Computed values

We ran DFT-PBEsol on a neutral V-on-Nb antisite (next to 4 Mo and 4 Nb) in Nb2VMo (F-43m) (32-atom cell) and found that its density of states N(E) averaged over approximately E_F ± 0.4 eV is 1.205 states/eV per atom.

When Zr8N2O3 (C2/m, no. 12) is calculated with hybrid DFT (HSE06), the calculated band gap E_g is 0.00 eV.